Computed values

1. Cu2Ag2Ir3 (space group I4mm, tetragonal): SevenNet-l3i5 (machine-learned potential) (remark: without LO-TO splitting) highest-frequency Γ mode without LO–TO splitting 233 cm-1
2. C7H9N (space group C2/c, monoclinic), pressurized to 3 GPa: r2SCAN+D3(BJ) (remark: doubtful: the cell isn't fully relaxed; without LO-TO splitting) highest-frequency Γ mode without LO–TO splitting 3186 cm-1
3. In2B3N3P2 (space group I-4m2, tetragonal): PET-OMat-S (machine-learned potential) (remark: without LO-TO splitting) highest-frequency Γ mode without LO–TO splitting 964 cm-1
4. Au2AgSb (space group P4/mmm): PET-OMat-S (machine-learned potential) (remark: without LO-TO splitting) highest-frequency Γ mode without LO–TO splitting 119 cm-1
5. Nb5TaP6 (space group R3, rhombohedral): PET-OMat-S (machine-learned potential) (remark: without LO-TO splitting) highest-frequency Γ mode without LO–TO splitting 416 cm-1
6. TlCs2As (space group Amm2, orthorhombic): SevenNet-0 (machine-learned potential) (remark: doubtful: it relaxed to a cell whose proportions differ from the given one's by over 8%; without LO-TO splitting) highest-frequency Γ mode without LO–TO splitting 134 cm-1
7. Au4W (space group I4/mmm, tetragonal): SevenNet-l3i5 (machine-learned potential) (remark: doubtful: it relaxed to a cell whose proportions differ from the given one's by over 8%; without LO-TO splitting) highest-frequency Γ mode without LO–TO splitting 133 cm-1
8. Pb3S2Te (space group Immm, orthorhombic): PET-OMAD-S (machine-learned potential) (remark: without LO-TO splitting) highest-frequency Γ mode without LO–TO splitting 193 cm-1
9. WRu2VN4 (space group P3m1, trigonal): PET-OMat-S (machine-learned potential) (remark: without LO-TO splitting) highest-frequency Γ mode without LO–TO splitting 613 cm-1
10. Ti2Ru2CoCuAl2 (space group P-4m2): r2SCAN (remark: without LO-TO splitting) highest-frequency Γ mode without LO–TO splitting 378 cm-1
11. Cu3FeZr4 (space group P4/mmm, tetragonal): EAM (force field) (remark: without LO-TO splitting) highest-frequency Γ mode without LO–TO splitting 228 cm-1
12. CrCa2As3 (space group P-1, triclinic): MACE-MPA-0 (machine-learned potential) (remark: without LO-TO splitting) highest-frequency Γ mode without LO–TO splitting 313 cm-1